First-principles data

compound & case & functional & remark & stable charge state for E$_{F}$ from E$_{V}$ to E$_{C}$ in Si$_{0.75}$Ge$_{0.25}$ [e] \\
\hline
Si dangling bond (backed by two Ge and one O) with added F near the interface of HfO2/SiO2 on Si0.75Ge0.25(001) strained to Si & Si$_{0.75}$Ge$_{0.25}$ side of interface 4, the lower (001) face of Si$_{0.75}$Ge$_{0.25}$ against SiO$_{2}$, 0.4 Å in & HISS & one site in one model; shallow levels aren't counted; a lower structure may be missing & 0.00 \\
an O vacancy near the interface of SiO2 on Si0.75Ge0.25(001) strained to Si & 1.8 Å into the amorphous SiO2 from interface 1 & HISS & one site in one model; shallow levels aren't counted & 0.00 \\